First-principles data

Within DFT-HSE06, RbNbI4Cl2 [P-1, #2] (remark: doubtful: it includes the strain energy of another functional's geometry) is found to have an energy of mixing from RbNbCl6 and RbNbI6 in the R-3 structure of 8.999 meV/atom.